Computed values

We ran DFT-PBEsol on RhIrBa2Sb2F2 (P-4m2, No. 115) and found that its density of states within about 0.2 eV of the Fermi level is 0.554 states/eV per atom.

When CoRu3MoTi3 (P4mm, No. 99) ((100) plane strained biaxially by +3%, remaining dimensions unchanged) is calculated with DFT (LDA), the density of states within about 0.2 eV of the Fermi level is 0.727 states/eV per atom, the spin polarisation near the Fermi level is -13.87 % and the largest spin moment on one atom is 1.099 μB.

When MnFeS3 (P21/m, No. 11) is calculated with DFT-PBEsol, the density of states within about 0.2 eV of the Fermi level is 0.711 states/eV per atom, the spin polarisation near the Fermi level is -32.45 % and the largest spin moment on one atom is 2.197 μB.

When LaPd3B (Pm-3m) is calculated with DFT-PBEsol, the density of states within about 0.2 eV of the Fermi level is 0.859 states/eV per atom.

We ran TASK on RhTlSe2 (R-3m, No. 166) (lattice fixed to that of KRhSe2) and found that its density of states within about 0.2 eV of the Fermi level is 0.203 states/eV per atom and its mean Fermi velocity is 3.001 10⁵ m/s.

We ran GFN1-xTB (tight binding) on SnSi8C (R3m, No. 160) (-2.4% axial strain along [11-20] at fixed cross-section) and found that its density of states within about 0.2 eV of the Fermi level is 0.156 states/eV per atom.

When InSnBa2 (Cm, No. 8) is calculated with hybrid DFT (HSE06), the density of states within about 0.2 eV of the Fermi level is 0.558 states/eV per atom and the mean Fermi velocity is 4.359 10⁵ m/s.

We ran DFT (r2SCAN) on ordered Sn0.5Ge0.125Si0.375 (Cm, No. 8) (biaxial ε_∥ = -0.8%, (001) plane) and found that its density of states within about 0.2 eV of the Fermi level is 0.033 states/eV per atom, its energy relative to the unstrained cell is 1.364 meV/atom and its mean in-plane stress, positive in tension is -0.947 GPa.